Simulation summary

r2SCAN+rVV10 predicts that Ga4Se3S [C2/m, No. 12] has a hole effective mass (harmonic mean over directions) of 0.354 m_0.

GGA-PBEsol gives BaSrSn3O8 (barium strontium tin oxide) [Cm, No. 8] a hole effective mass (harmonic mean over directions) of 2.559 m_0, a median of the optical transition energies of 8.490 eV and a Ba2Sn3O8–Sr2Sn3O8 mixing energy (C2/m endmembers as reference) of 6.233 meV/atom.

r2SCAN+D3(BJ) gives BaAg2F12 (barium silver fluoride) [P-4m2, No. 115] (remark: doubtful) a hole effective mass (harmonic mean over directions) of 3.370 m_0.

GGA-PBEsol gives RbKNa2Se2 (rubidium potassium sodium selenide) [P4mm, No. 99] (remark: doubtful) a hole effective mass (harmonic mean over directions) of 1.190 m_0.

AM05 gives GaScSi2O7 [C2, No. 5] a hole effective mass (harmonic mean over directions) of 2.081 m_0.

vdW-DF-cx predicts that a nanosheet of CuP2BiSe6 [R-3, No. 148] (1 layer) has a hole effective mass (harmonic mean over directions) of 0.965 m_0.

vdW-DF3-opt2 predicts that HfS2Cl2 [C2/m, No. 12] has a hole effective mass (harmonic mean over directions) of 2.573 m_0.

GGA-PBEsol gives Bi2Si2O7 [C2/m, No. 12] a hole effective mass (harmonic mean over directions) of 0.894 m_0.

TM gives SnPb4S2Se3 [Cm, No. 8] (remark: doubtful: the gap is so narrow that the bands may be inverted) a hole effective mass (harmonic mean over directions) of 0.104 m_0.

HSE gives CaCdV2O7 [C2] (remark: doubtful: two programs disagree under PBEsol) a hole effective mass (harmonic mean over directions) of 3.229 m_0.

revTPSS gives La3BiIn4O12 (lanthanum bismuth indium oxide) [Pm, No. 6] (remark: doubtful) a hole effective mass (harmonic mean over directions) of 2.414 m_0.

r²SCAN predicts that Zn5MgSTe2Se3 [Pm, No. 6] has a hole effective mass (harmonic mean over directions) of 0.301 m_0 and a MgZn5SSe5–MgZn5STe5 mixing energy (Pm endmembers as reference) of 3.397 meV/atom.

r²SCAN predicts that Ba5S4Te [I4/m, No. 87] (remark: doubtful) has a hole effective mass (harmonic mean over directions) of 0.698 m_0.

mTASK gives Si2Te2I [P-1, No. 2] a hole effective mass (harmonic mean over directions) of 0.611 m_0.

r2SCAN+rVV10 gives FrRbCu2Te2 (francium rubidium copper telluride) [Cm, No. 8] (remark: doubtful) a hole effective mass (harmonic mean over directions) of 0.445 m_0.

r2SCAN+D3(BJ) predicts that Cd3Hg2Te5 (cadmium mercury telluride) [Imm2, No. 44] has a hole effective mass (harmonic mean over directions) of 0.116 m_0.

r²SCAN predicts that In3Ga3P2Sb2As2 [C2] has a hole effective mass (harmonic mean over directions) of 0.075 m_0 and an In3Ga3P2Sb4–In3Ga3P2As4 mixing energy (C222 endmembers as reference) of 7.673 meV/atom.

r2SCAN+D3(BJ) gives GaTeSiAs [P3m1, No. 156] a hole effective mass (harmonic mean over directions) of 0.215 m_0.

rVV10 predicts that SnZrBr6 [C2/m] (remark: doubtful) has a hole effective mass (harmonic mean over directions) of 0.465 m_0.

SOGGA11 gives Mg2SbPO6 [Cmcm, No. 63] a hole effective mass (harmonic mean over directions) of 4.202 m_0.

MS1 predicts that a nanosheet of WMoTe4 (tungsten molybdenum telluride) [Cmm2, No. 35] (3 layers) has a hole effective mass (harmonic mean over directions) of 0.476 m_0.

r²SCAN gives MgCd4S5 (magnesium cadmium sulfide) [R3m, No. 160] a hole effective mass (harmonic mean over directions) of 0.456 m_0.

rVV10 gives hafnium disulphide [C2/m, No. 12] a hole effective mass (harmonic mean over directions) of 0.773 m_0, a polycrystalline shear modulus in the Voigt-Reuss-Hill approximation of 21.09 GPa, a Hill-averaged Young's modulus of 53.64 GPa and a Poisson's ratio (Hill) of 0.272.

HISS+SOC predicts that Ti3Fe2Ru4Si3 (titanium iron ruthenium silicide) [Imm2, No. 44] has a hole effective mass (harmonic mean over directions) of 0.325 m_0 and a TiFe2Si–TiRu2Si mixing energy (Fm-3m endmembers as reference) of 24.73 meV/atom.

LAK predicts that SnSiO4 [F-43m, No. 216] (remark: doubtful) has a hole effective mass (harmonic mean over directions) of 2.527 m_0.

GGA-PBEsol gives Mg2Fr4SeS3 [Cm, No. 8] a hole effective mass (harmonic mean over directions) of 1.333 m_0 and a Fr2MgS2–Fr2MgSe2 mixing energy (Ibam endmembers as reference) of 1.403 meV/atom.

optB88-vdW gives a nanosheet of CdSrAsI [R-3m, No. 166] (2 layers) a hole effective mass (harmonic mean over directions) of 0.222 m_0.

DFT-LDA predicts that a nanosheet of beta-indium monoselenide (2 layers) has a hole effective mass (harmonic mean over directions) of 2.046 m_0.

r²SCAN gives Ge5Si [P21/m, No. 11] a hole effective mass (harmonic mean over directions) of 0.095 m_0.

MS-B86bl predicts that Si4PN3 [C2/m, No. 12] (remark: doubtful: the gap is so narrow that the bands may be inverted) has a hole effective mass (harmonic mean over directions) of 0.320 m_0.

r²SCAN predicts that Ag2SnTe3 [Cmc21] (remark: doubtful: the gap is so narrow that the bands may be inverted) has a hole effective mass (harmonic mean over directions) of 1.024 m_0.

MS2 predicts that Sr2KCsSTe2 [Cm, No. 8] has a hole effective mass (harmonic mean over directions) of 0.547 m_0.